crystal & space group & functional & uniaxial spin fraction at the CB edge (HSE06) [%] & HSE06 spin splitting at the conduction band minimum [meV] & E$_g$ (HSE06+SOC) [eV] & single-axis spin fraction at the valence band edge in HSE06 [%] & VBM spin splitting (HSE06) [meV] & HSE06 linear spin-splitting constant α$_{VBM}$ [eV Å] \\
\hline
monoclinic As1 Ga3 Se1 Te2 & Cm, No. 8 & HSE06 with spin-orbit coupling & 54 & 17 & 1.16 & 93 & 4 & 0.40 \\